DFT results

We ran DFT (r2SCAN) on a Sn dopant on a Ga site next to a F interstitial defect in GaN (charge +1, C1 symmetry, atom: the defect's F, with 2 Ga, 1 N and 1 Sn as neighbours) and found that its on-site IFC along the stiffest principal axis (rest of the lattice fixed) is 17.6 eV/Å², its on-site IFC (intermediate axis, other atoms fixed) is 10.0 eV/Å² and its smallest eigenvalue of the on-site force-constant matrix with all other atoms held fixed is 6.92 eV/Å².